DFT results

compound, space group, functional, result
MoTa₃W₅, Imm2, DFT (r2SCAN), mass per unit volume 17.41 g/cm³; mean nearest-neighbor separation 2.743 Å; lattice parameter along the a axis 3.203 Å; b 9.617 Å; c 9.648 Å; mean interatomic distance between molybdenum and its 8 nearest neighbouring atoms 2.764 Å
Hf2ZrCo4Si4, Immm, DFT (r2SCAN), mass per unit volume 8.767 g/cm³; mean nearest-neighbor separation 2.425 Å; lattice parameter along the a axis 3.739 Å; b 6.421 Å; c 12.57 Å; mean interatomic distance between hafnium and its 6 nearest neighbouring atoms 2.734 Å
Al₃Co₂GaHf₄Ir₄Ni₂, Fmm2, DFT (PBEsol), mass per unit volume 13.31 g/cm³; mean nearest-neighbor separation 2.654 Å; lattice parameter along the a axis 8.701 Å; b 8.702 Å; c 12.32 Å; mean interatomic distance between aluminum and its 8 nearest neighbouring atoms 2.657 Å
Y8Ni4AlGa3, I4/mmm, DFT (r2SCAN), mass per unit volume 5.822 g/cm³; mean nearest-neighbor separation 2.942 Å; lattice parameter along the a axis 6.906 Å; c 14.14 Å; mean interatomic distance between gallium and its 14 nearest neighbouring atoms 3.263 Å; mean interatomic distance between aluminum and its 14 nearest neighbouring atoms 3.248 Å
ordered GaSe₀.₁₂₅S₀.₈₇₅, Cm, r2SCAN+D3(BJ), mass per unit volume 4.096 g/cm³; mean nearest-neighbor separation 2.334 Å; lattice parameter along the a axis 31.74 Å; b 3.601 Å; c 6.230 Å; angle between the a and c axes of the conventional cell 101.3 °
Mo₃Ni₄Ru₆Ta₃, Fmm2, DFT (r2SCAN), mass per unit volume 12.39 g/cm³; mean nearest-neighbor separation 2.608 Å; lattice parameter along the a axis 7.521 Å; b 7.652 Å; c 15.57 Å; mean interatomic distance between molybdenum and its 12 nearest neighbouring atoms 2.753 Å
LiNi₂Zr₂, P4/mbm, DFT (r2SCAN), mass per unit volume 6.122 g/cm³; mean nearest-neighbor separation 2.678 Å; lattice parameter along the a axis 7.264 Å; c 3.154 Å; mean interatomic distance between lithium and its 14 nearest neighbouring atoms 3.058 Å
Mg3Hf2ZrNi3, Amm2, DFT (r2SCAN), mass per unit volume 7.594 g/cm³; mean nearest-neighbor separation 2.621 Å; lattice parameter along the a axis 3.503 Å; b 12.33 Å; c 7.062 Å; mean interatomic distance between zirconium and its 11 nearest neighbouring atoms 2.945 Å